r2SCAN+rVV10 run on bare (111) slab of bixbyite-phase Y2O3, Cl atom (in Cl3Hf; bonded to Hf, and to Y of the surface; one of 2 alike) of reacted HfCl4 (split into Cl3Hf (on O and Y) and Cl (on Y)), at a coverage of 0.52/nm² (remark: other products may be lower) finished: r(Cl-Hf) = 2.56 Å, length of the Cl-Y bond to the substrate = 2.83 Å, vertical offset Δz from the highest non-H atom of the pre-adsorption surface = 2.0 Å
DFT-PBEsol run on neodymium-doped ZrO2 in the polar Pca2_1 phase, Nd on 6.25% of cation sites with compensating V_O on 1.56% of O sites, (001) film, in-plane biaxial strain 0%, a single quasi-random Zr30Nd2O63 configuration (remark: not checked against measurements) finished: mean strain-clamped static permittivity, electronic plus ionic = 27.1, static dielectric constant normal to the film at fixed strain = 29.6, ε_∞ (mean) = 5.45, static dielectric constant along the long a axis at fixed strain = 22.9, constant-strain static dielectric constant, b-axis component = 28.9, static dielectric constant parallel to the polarization axis c at constant strain = 29.6
HSE06 on r2SCAN geometries run on amorphous indium-zinc oxide (2:1 In:Zn), Zn atom (bonded to 4 O; 3.17 Å from the defect) at an O vacancy holding two H (charge +2; as one H on metal and a hydroxyl; the missing O was bonded to 4 In; nearest metals In at 2.1 Å, In at 2.3 Å, In at 2.3 Å, In at 2.7 Å and Zn at 3.7 Å) (remark: such values missed their lab check; a learned potential made the glass) finished: ⁶⁷Zn quadrupole coupling constant (C_Q) = 28.2 MHz
DFT-r2SCAN run on amorphous indium-zinc oxide (1:5 In:Zn), Zn atom (bonded to 4 O; 3.29 Å from the defect) at an O vacancy (charge +2; the missing O was bonded to 4 Zn; nearest metals Zn at 1.7 Å, Zn at 2.4 Å, Zn at 2.7 Å, Zn at 2.9 Å and In at 3.1 Å) (remark: such values missed their lab check; a learned potential made the glass; includes a lasting rearrangement of the glass) finished: ⁶⁷Zn quadrupole coupling constant (C_Q) = 20.4 MHz, EFG asymmetry parameter η = 0.35
DD-PBE0 on HSE06 geometries run on tetragonal TiSrO3 (space group I4/mcm), Pt dopant on a Ti site (PtTi), charge +1, spin 1/2, about C1 symmetry, nucleus: O with 2 Ti at 1.88 to 2.04 Å and 2 Sr at 2.66 to 2.68 Å, 4.24 Å from the atom with the most spin (remark: some of the distortion may be the host's own) finished: isotropic part of the ¹⁷O hyperfine tensor = -1.91 MHz, axial component of the ¹⁷O hyperfine tensor, (A∥ − A_iso)/2 = -3.29 MHz, ¹⁷O quadrupole coupling constant = -1.01 MHz, net unpaired spin inside the atomic Voronoi polyhedron = 0.019 electrons
r2SCAN+rVV10 run on slab model of the monoclinic ZrO2 (-111) surface (P21/c, free-standing, 6 cation layers), clean surfaces, 2 Dy substituting for Zr and 1 O vacancy per 44 Å² cell, dopants in the surface cation layer (remark: not checked against measurements; the k-mesh can miss a band edge; 4f levels left out) finished: ionisation energy I for the face near the dopant sites = 5.87 eV, ionization energy at the surface far from the dopants = 6.85 eV, electron affinity of the surface near the dopants = 1.97 eV, electron affinity of the far surface = 2.95 eV, calculated VBM–CBM gap (counting any surface states) = 3.90 eV
LAK on r2SCAN geometries run on amorphous indium-gallium oxide (2:1 In:Ga), In atom (bonded to 5 O; to 6 O without the defect; 2.52 Å from the defect) at an O vacancy holding two H (charge +2; as one H on metal and a hydroxyl; the missing O was bonded to 4 In; nearest metals In at 2.1 Å, In at 2.2 Å, In at 2.5 Å, In at 2.6 Å and Ga at 3.6 Å) (remark: such values missed their lab check, which had only other elements; a learned potential made the glass) finished: ¹¹⁵In NQCC (C_Q) = 349 MHz
r2SCAN+rVV10 run on θ-TaN(0001) with 1 ML NH on the bulk-continuation N sites, reaction N-Ta(NMe2)4* + H → N-Ta(NMe2)3(NMeCH2)* + H2 (hydrogen abstraction by a radical; following N-H* + Ta(NMe2)5 → N-Ta(NMe2)4* + HNMe2; the grafted Ta is bonded to one N of the surface), 0.89 nm² surface cell finished: Bader charge of reacting C (TS) = 0.34 e
rev-vdW-DF2 run on reaction RuCp2* → Ru(cyclo[CCHCHCHCH])(Cp)* + H* on Ru(10-15) precovered with 8.9 O per nm², surface cell area 1.69 nm² (remark: this method missed its lab check on clean surfaces' barriers; the layer has a lower arrangement that the search missed; the layer rearranges into a higher form than its reference, and a lower one may exist; the search may have missed a lower arrangement of the layer) finished: transition-state energy referenced to the vapor-phase reactant = -1.41 eV
HSE06-D3(BJ)//r2SCAN+rVV10 run on (10-14) MnCl2, reaction Mn* + 2 Cl* + CH3CN(g) → Mn vacancy + MnCl2(CH3CN)(g) at a top Mn atom (originally bonded to 5 Cl), 1.58 nm² surface cell (remark: not checked against measurements) finished: overall ΔE per removed atom = 2.15 eV
HSE06 on r2SCAN geometries run on amorphous multicomponent oxide with In, Ga and Zn cations in a mole ratio of 5:1:6, Zn atom (bonded to 4 O; 2.97 Å from the defect) at an O vacancy (charge +2; the missing O was bonded to 1 In and 2 Zn; nearest metals In at 2.2 Å, Zn at 2.7 Å, Zn at 2.8 Å, Zn at 2.8 Å and Zn at 3.0 Å) (remark: such values missed their lab check; a learned potential made the glass; includes a lasting rearrangement of the glass) finished: ⁶⁷Zn quadrupole coupling constant (C_Q) = 21.4 MHz
r2SCAN-D4/SMD//B3LYP-D4 run on the aqueous cleavage of the Hf-O bond of Hf(OH)3-OHf(OH)3 (a cluster model of HfO2) by H3PO4, no further explicit waters, etchant at 1 mol/L, a path on which the metal first binds the new group (remark: this method missed its lab check; the change with temperature is unreliable; the metal has fewer neighbors than in many solids, so may react far more easily than its film; the metal may hold too few waters; ωB97M-V's barriers on metals are below measured ones; forms with a further bridge, which can be much lower, were left out) finished: log10 of the reaction rate per bond in 1/s from the Eyring equation at 80 °C with 1 M etchant = 3.5, log10 of the reaction rate per bond in 1/s from the Eyring equation at 160 °C with 1 M etchant = 5.1
r2SCAN+rVV10 run on As• defect bonded to one each of Al, Ga and In near the Al2O3/In0.5Ga0.5As(001) (As-terminated) interface, 1.1 Å into the In0.5Ga0.5As from interface 1, the upper As-terminated (001) face of In0.5Ga0.5As against Al2O3, total charge 0, reaction: As• + H2 → As-H + H (remark: one path at one site in one model; not checked against measurements) finished: reaction energy from isolated reactants to isolated products = 1.79 eV
rev-vdW-DF2 run on elementary step N2H4* → 2NH2* on the Rh(100) surface (remark: this method missed its lab check) finished: E_a from the adsorbed reactant = 0.42 eV, transition-state energy referenced to the vapor-phase reactant = -1.26 eV
r2SCAN+rVV10 run on a Si dangling bond (backed by three Si) near the interface of HfSiO4 on Si(001), 0.5 Å into the Si from interface 2, the lower (001) face of Si against HfSiO4, total charge 0, reaction: Si-H + HF → Si-F + H2 (remark: one path at one site in one model; not checked against measurements) finished: E_IS − [E(neutral passivated site) + E(HF, gas)] = -0.48 eV, saddle-point energy measured from the neutral passivated site and a gas-phase HF molecule at infinite separation = 0.96 eV, energy of the final state with respect to the neutral passivated site alone and a free HF molecule = -0.98 eV, reaction energy from isolated reactants to isolated products = -1.02 eV
r2SCAN-D4//ωB97X-D3(BJ) run on product complex of the gas-phase protolysis Sn(N(CH3)2)4 + HCl → Sn(N(CH3)2)3Cl + HN(CH3)2, S = 0 (remark: not checked against measurements) finished: enthalpy at 298 K with respect to the infinitely separated reactants = -135.4 kJ mol⁻¹
LC-ωPBE run on a Ga dangling bond (backed by three N) near the interface of SiO2 on the polar faces of Al0.25Ga0.75N, 0.6 Å into the Al0.25Ga0.75N from interface 1, the metal face, (0001), of Al0.25Ga0.75N against SiO2, total charge 0, reaction: among the atoms of Ga• + NH3, a step that breaks N-H and forms Ga-H (remark: one path at one site in one model; a more direct path may be much lower; not checked against measurements) finished: E_a (forward) = 1.47 eV, energy of the transition state relative to the final state = 0.09 eV
DFT-HSE06 run on ordered Hf0.5Zr0.5O2 (space group Pc), N–F complex (NO–FO), polar orthorhombic phase, Hf and Zr in alternate (001) planes, charge -1, spin 1/2, on the O site with 1 Hf and 2 Zr at a mean 2.11 Å and the O site with 2 Hf and 2 Zr at a mean 2.19 Å, about C1 symmetry, nucleus: Zr with 7 O at 2.08 to 2.21 Å, 3.31 Å from the atom with the most spin (remark: hardly checked against measurements for such a metal; much of the isotropic part may be the PAW potential's error; the isotropic part is numerically unsure by about 3 MHz; the orbital term is left out, and may be large; the isotropic part lacks core polarization) finished: zirconium-91 principal hyperfine coupling (smallest in magnitude) = 13.2 MHz, ⁹¹Zr principal hyperfine coupling constant of intermediate magnitude = 21.5 MHz, ⁹¹Zr hyperfine interaction tensor eigenvalue of greatest magnitude = 25.6 MHz
DFT-PBEsol run on BAs (space group F-43m), in uniaxial strain normal to (110), lateral lattice held finished: true stress in tension at 1.2% strain = 3.76 GPa, true stress in tension at 3% strain = 8.84 GPa, true stress in tension at 6% strain = 16.1 GPa, true stress in tension at 9% strain = 21.9 GPa, true stress in tension at 12% strain = 26.3 GPa, true stress in tension at 15% strain = 29.6 GPa
RPBE on r2SCAN geometries run on ZrC (space group Fm-3m), interstitial Re (remark: not checked against measurements) finished: solution energy of Re relative to bulk Re = 8.48 eV
r2SCAN ΔSCF run on (010)-oriented monoclinic HfO2 between two (001)-oriented TiN electrodes with O added at an areal density of 3.7 nm⁻², Ti atom (bonded to 1 H at 1.97 Å and 5 N at 2.02 to 2.17 Å; bonded to the added H; 4.1 Å into the electrode from the electrode's other outer plane) at interstitial H (2.7 Å into the electrode from the electrode's outer plane) in a stack (remark: atoms' shifts narrowly missed their lab check; one small model of the interface) finished: Ti 2p3/2 core-electron binding energy (CEBE) from the Fermi level, with one-line calibration to experiment = 454.80 eV, Ti 2p BE shift vs. the mean BE inside the defect-free electrode = -0.17 eV
BEEF-vdW on rev-vdW-DF2 geometries run on clean β-Ga2O3 (010) surface, ordered monolayer of the amine C18H39N (R-NH2 → RNH2*, R = octadecyl), packing density 2.91 molecules/nm², 2 per supercell (remark: this kind of calculation missed its lab check; such changes were mostly too negative; includes a rearrangement of the surface) finished: coating-induced work function change Δφ from the vacuum level shift under flat-band conditions = -1.75 eV
rev-vdW-DF2 run on sublimation 1/2 Ga2(C5H9O2)2(C4H9)4(s) → GaC13H27O2(g) (C5H9O2 has SMILES [O-]CC1CCCO1, C4H9 has SMILES [CH2-]C(C)C), molecular crystal, P-1, Z = 1 per primitive cell, hypothetical packing taken from the Al analogue (remark: this method missed its lab check on differences between like compounds; this functional's sublimation energies depend on the pseudopotentials) finished: ΔE_sub (static, no vibrations) = 153.1 kJ mol⁻¹, latent heat of sublimation at 298 K = 148.8 kJ mol⁻¹
HSE06+D3(BJ) run on O vacancy near the interface between amorphous Al2O3 and monolayer WSe2, Al2O3 on top, 4-coordinated site (all Al) in amorphous Al2O3, 5.8 Å away from interface 1 (remark: one site in one model; an unsure charge correction; a lower structure may be missing; this method missed its lab check) finished: effective correlation energy U for defect charge q = +1 = -1.43 eV
DFT-r2SCAN run on cubic Si (space group Fd-3m), interstitial ruthenium atom at a 30° Shockley partial dislocation, Burgers vector 1/6⟨112⟩, line along ⟨110⟩, glide plane (111), core structure: glide set, with its core atoms paired along the line, one defect per 15.4 Å of line finished: distance between Ru and its closest neighboring atom at the core, charge 0 = 2.28 Å, Löwdin charge on Ru at the dislocation core in charge state 0 = 0.10 e, distance of the lowest-energy site from the dislocation core centre, charge state 0 = 2.1 Å, percentage excess in Voronoi volume, in the pristine core, at its preferred site in charge state 0 = -1.1 %
r2SCAN+rVV10 run on SnO2(110) (rutile, initially clean) + 3.1 HBr(ads) per nm², removal of one surface atom as SnBr4(g), 1.29 nm² surface cell (remark: not checked against measurements; an upper bound; sensitive to the slab's thickness) finished: lowest removal energy found among the sites, with any ligands supplied by the surface = 7.86 eV
PBE0-D3(BJ)//ωB97X-D3(BJ) run on reactant complex of the gas-phase ligand exchange SiH(N(CH3)2)3 + AlCl3 → SiCl(N(CH3)2)3 + AlHCl2, S = 0 (remark: not checked against measurements) finished: enthalpy at 298 K with respect to the infinitely separated reactants = -146.2 kJ mol⁻¹
DFT-HSE06 run on InAl3As4 (space group P-43m), Sr on In's site, an ordered alloy (remark: not checked against measurements) finished: ε(1+/0) − E_v = 0.12 eV, E_c − ε(1+/0) = 2.03 eV, ε(0/1−) − E_v = 0.49 eV, E_c − ε(0/1−) = 1.66 eV
DFT-HSE06 run on H_i defect in amorphous In-Ti oxide, cation ratio In:Ti = 5:1, per-site values, averaged (remark: a learned potential made the glass; not checked against measurements; the RPA puts such levels lower in energy; single trapped electrons weren't searched, and may be lower in hybrids) finished: level depth E_C − ε(+1/-1) with charge -1 limited to the hydride form = -0.91 eV
PBEsol on HSE06 geometries run on wurtzite AlN (space group P63mc), Ca on Al's site next to interstitial H, charge +1, spin 1/2, about C1 symmetry, nucleus: N with 4 Al at 1.86 to 1.90 Å, 2.8 Å from the atom with the most spin finished: isotropic hyperfine parameter A_iso of ¹⁴N = 2.18 MHz, dipolar hyperfine coupling T of ¹⁴N (A∥ = A_iso + 2T) = 3.47 MHz, ¹⁴N quadrupole coupling constant e²qQ/h = -0.11 MHz, net unpaired spin inside the atomic Voronoi polyhedron = 0.066 electrons
ωB97M-V/SMD//B3LYP-D4 run on reaction SiF3-OTi(OH)3 + OH⁻ (aqueous Si–O cleavage, Ti silicate cluster model), associative alternative to the lowest reaction path identified, at 1 M etchant with 3 more explicit waters (remark: this method missed its lab check; the metal has fewer neighbors than in many solids, so may react far more easily than its film; the metal may hold too few waters; forms with a further bridge, which can be much lower, were left out) finished: Δ‡G at 25 °C (greatest increase from the reactants or any preceding local minimum) = 52.1 kJ mol⁻¹
DD-RSH-CAM run on YAG (Y3Al5O12) (space group Ia-3d), Ir on Y's site (remark: spin-orbit coupling matters here, and is left out; less sure for a partly filled d or f shell; the carriers may be the host's own; a charge may not be stable; the host's gap may be too wide) finished: ε(3+/2+) − E_v = 1.08 eV, E_c − ε(3+/2+) = 7.00 eV